CaPt (space group Pnma)
functional: DFT-r2SCAN
density: 8.56 g/cc
ΔE vs. competing phases: 35 meV atom⁻¹
cohesive energy per atom: 4.82 eV per atom
Fermi-level density of states: 0.03 per eV per atom

NaNb6O5(BO3)2 (space group No. 164)
functional: DFT-r2SCAN
density: 5.29 g/cc
ΔE vs. competing phases: 171 meV atom⁻¹
cohesive energy per atom: 6.50 eV per atom
Fermi-level density of states: 0.33 per eV per atom

La7Pd3 (space group No. 186)
functional: DFT-r2SCAN
density: 6.96 g/cc
ΔE vs. competing phases: -16 meV atom⁻¹
cohesive energy per atom: 4.52 eV per atom
Fermi-level density of states: 1.04 per eV per atom

Ni5IrTe4 (space group No. 6)
functional: DFT-r2SCAN
density: 9.26 g/cc
ΔE vs. competing phases: 90 meV atom⁻¹
cohesive energy per atom: 4.04 eV per atom
Fermi-level density of states: 0.72 per eV per atom

Mg5Ag (space group No. 187)
functional: DFT-r2SCAN
density: 3.00 g/cc
ΔE vs. competing phases: 58 meV atom⁻¹
cohesive energy per atom: 1.94 eV per atom
Fermi-level density of states: 0.26 per eV per atom

Na2BaHgTe2 (space group No. 164)
functional: r2SCAN+rVV10
density: 5.56 g/cc
ΔE vs. competing phases: 54 meV atom⁻¹
cohesive energy per atom: 2.91 eV per atom

PdGaOsAsTe2 (space group No. 14)
functional: rev-vdW-DF2
density: 9.31 g/cc
ΔE vs. competing phases: 65 meV atom⁻¹

Nd2Si3O9 (space group P63/mcm)
functional: DFT-r2SCAN
density: 4.27 g/cc
ΔE vs. competing phases: 47 meV atom⁻¹